Simulation summary

According to r2SCAN+U, Fe3Cr3O8 (space group P-42m) has an energy of bipolar splitting of 1.11 eV.

At the r2SCAN+U+rVV10 level, Mn3F8 (space group P21/c) shows an energy of bipolar splitting of 0.00 eV.

According to DFT (r2SCAN), MnCr2S4 (space group C2/m) has an energy of bipolar splitting of 0.00 eV.

At the DFT (r2SCAN) level, LiMnCrF6 (space group P-31c) shows an energy of bipolar splitting of 0.62 eV.

According to r2SCAN+U, CoFe5O8 (space group F-43m) has an energy of bipolar splitting of 1.4 eV.

According to r2SCAN+rVV10, Cd2MnBr6 (space group P-31m) has an energy of bipolar splitting of 0.00 eV.

At the r2SCAN+U level, Co2TcO4 (space group Imma) shows an energy of bipolar splitting of 1 eV.

At the r2SCAN+U level, Fe2CrO4 (space group P-4m2) shows an energy of bipolar splitting of 0.82 eV.

According to r2SCAN+U, CrVO3 (space group R3c) has an energy of bipolar splitting of 0.00 eV.

At the r2SCAN+rVV10 level, V2OF5 (space group P4cc) shows an energy of bipolar splitting of 0.00 eV.